{"compound": "CeCoB4", "space_group": "Pbam", "system": "compare: structure", "method": "RPBE against the same structure relaxed again", "ΔE (RPBE) relative to the lower-lying structure in the trial report [meV per atom]": 60}